Crystal; Space group; System; Functional; Remark; Lowest principal value of the elastic dipole (positive if it expands the crystal) (charge +2, Fermi level at the valence band top) [eV]; Middle principal value of the elastic dipole (positive if it expands the crystal) (charge +2, Fermi level at the valence band top) [eV]; Highest principal value of the elastic dipole (positive if it expands the crystal) (charge +2, Fermi level at the valence band top) [eV]
4H-SiC; #186; Ru interstitial, in the lowest form on its migration path; r²SCAN; "a rival form or path lies close; not checked against measurements"; 6.7; 22.0; 22.0